- a free-standing (10-10) film of 6 cation layers cut from wurtzite (P63mc) ZnO, 2×1 cell, bare, doped with 2 N for O and 1 O vacancy per 34 Å² cell, dopants in the middle layers: r²SCAN+rVV10 (remark: not checked against measurements) mean count of cations coordinating N 4, average N bond length 1.910 Å, ⟨q_Bader⟩ of N -1.42 e, shortest distance from O vacancy to N 3.17 Å, closest N···N contact distance 4.52 Å, change in bond vectors far from the dopant atoms (mean) 0.03 Å